DFT results

DFT (r2SCAN) run on a-InGaZnO4 obtained at a quenching rate of 3 K ps⁻¹, O atom (bonded to 3 In; 2.63 Å from the defect) at an O vacancy holding two H (charge +2; as one H on metal and a hydroxyl; the missing O was bonded to 2 In and 1 Ga; nearest metals Ga at 1.9 Å, In at 2.0 Å, In at 2.3 Å, Ga at 3.3 Å and Zn at 3.6 Å) (remark: such values missed their lab check; a learned potential made the glass) finished: quadrupole coupling C_Q of ¹⁷O = 4.41 MHz, field-gradient asymmetry η = 0.46